Simulation summary

crystal, symmetry, functional, result
tetragonal rhenium aluminum silicide ReAlSi, "P4/nmm, #129", r²SCAN shifted to the HSE06 gap+SOC, calculated absorption onset relative to the band gap 0.49 eV; direct absorption edge (α = 10 μm⁻¹) 2.45 eV; α_dir(589 nm) 7.3 per μm; ideal solar conversion efficiency of a 0.5 micron thick PV cell without phonon-assisted absorption 18.7 %
trigonal gallium aluminum vanadium fluoride GaAlVF6, "P312, #149", r²SCAN+U, formation energy from the elements -3.03 eV per atom
TaV, Cmcm, r²SCAN, bare conduction-electron plasma energy E_p 2.95 eV; smallest principal Drude plasma energy ħω_p 2.41 eV; first (lowest) plasmon energy 21.41 eV; total solar absorptance of an opaque surface 38 %; fraction of daylight transmitted by a 10-nm-thick film 11 %; width of the hyperbolic frequency range 0.00 eV
triclinic C16H14N2O3, "P-1, #2", r²SCAN+rVV10 shifted to the HSE06 gap, index of refraction at 13° to the b-axis for a wavelength of 589 nm 1.66; index of refraction at 27° to the a-axis for a wavelength of 589 nm 1.90; n at 589 nm along the indicatrix axis 36° from the crystallographic c axis 1.96
monoclinic rubidium potassium thallium iodide Rb3K2TlI6, "C2/m, #12", r²SCAN+rVV10, V/N 45.6 Å³ per atom
tetragonal Y3Pd12Ga intermetallic, "P4/mmm, #123", r²SCAN, V/N 16.6 Å³ per atom
orthorhombic cesium sodium hafnium sulfide CsNaHfS3, "Cmcm, #63", r²SCAN+rVV10, number of electrons in occupied 5p states per Cs atom 6.0; DOS-weighted average of E − E_VBM over occupied Cs 5p states -7.49 eV; number of electrons in occupied 5d states per Hf atom 2.7; number of electrons in occupied 3p states per S atom 4.9; DOS-weighted average of E − E_VBM over occupied S 3p states -1.59 eV
monoclinic Ag2Ga2Te3S, "C2, #5", r²SCAN+rVV10, electron density-of-states effective mass 0.11 m0; effective conduction band density of states (300 K) 9.5e+17 per cm³; energy difference between the first and second conduction bands 1.27 eV; valence-band hole effective mass 0.44 m0; density-of-states mass m_d* for holes 0.53 m0; hole effective density of states (Nv) at 300 K 9.7e+18 per cm³